- hexagonal TaPt6GeSi in P-6: r2SCAN meta-GGA (remark: doubtful: it includes the strain energy of another functional's geometry) mixing enthalpy with respect to P-6 Pt6Ge2Si and P-6 Pt6Ta2Si 39.83 meV/atom